Calculations on orthorhombic MgSiN2 (Pna21) with r²SCAN yield an enthalpy of formation of -1.37 eV atom⁻¹.